DFT results

CSn4 (I41/amd, no. 141)
functional: HSEsol
remark: doubtful
mean density of states in a window of roughly ±0.2 eV centred on E_F: 0.149 states/eV per atom

C15 CaPt2, same cell size and shape as CaRh2
functional: DFT-PBEsol
mean density of states in a window of roughly ±0.2 eV centred on E_F: 0.719 states/eV per atom

Sc2Pd3Ag (P4mm, no. 99), (001) biaxial strain, ε = -2%
functional: HLE17
mean density of states in a window of roughly ±0.2 eV centred on E_F: 0.592 states/eV per atom

LuPt5 (P6/mmm, no. 191)
functional: DFT-PBEsol
mean density of states in a window of roughly ±0.2 eV centred on E_F: 0.715 states/eV per atom

NbWMoS6 (P3m1, no. 156), +3% uniaxial strain parallel to [11-20]
functional: HSE06+D3(BJ)
mean density of states in a window of roughly ±0.2 eV centred on E_F: 0.226 states/eV per atom
E_strain: 9.756 meV atom⁻¹
uniaxial stress σ (positive in tension): 6.145 GPa

CoPd5Si3 (I-4m2, no. 119)
functional: DFT-HSE06
mean density of states in a window of roughly ±0.2 eV centred on E_F: 0.207 states/eV per atom

hexagonal WC (P-6m2), -1.5% uniaxial strain along [11-20]
functional: SOGGA
mean density of states in a window of roughly ±0.2 eV centred on E_F: 0.139 states/eV per atom
E_strain: 4.836 meV atom⁻¹
uniaxial stress σ (positive in tension): -10.17 GPa

GeSbTe3 (R3m, no. 160), (0001) biaxial strain, ε = +4.5%
functional: DFT-HSE06
mean density of states in a window of roughly ±0.2 eV centred on E_F: 0.602 states/eV per atom